Calculations on trigonal In3Y4BN8 (space group P3m1) (under 10 GPa) with hybrid DFT (HSE06) yield a theoretical E_gap of 1.3 eV. Calculations on orthorhombic AuNaS (space group Cmcm) (keeping the AuCuS lattice) with hybrid DFT (HSE06) yield a theoretical E_gap of 2.3 eV.